[r²SCAN+U, scaled to measurement] MgScAlO4 [P2/m, no. 10], ion: Mn4+: Mn⁴⁺ ²E line position calculated with r²SCAN+U = 1.93 eV